Task: estimate the DFT-r2SCAN result for the neutral titanium vacancy (site 3 of 4) in VTi4ZrN6 (P1, No. 1) (36-atom simulation cell).
Answer: density of electronic states g(E) within roughly 0.4 eV on either side of the Fermi level 0.397 states/eV per atom

Q: What does PBEsol+SOC give for Rh2Sr2GeSi (P4mm, No. 99)?
A: The density of electronic states g(E) within roughly 0.4 eV on either side of the Fermi level is 0.522 states/eV per atom.